When Pb2ScInS5 (lead scandium indium sulfide) in Cmc2_1 is calculated with r²SCAN, the cell volume per atom is 24.2 Å3/atom.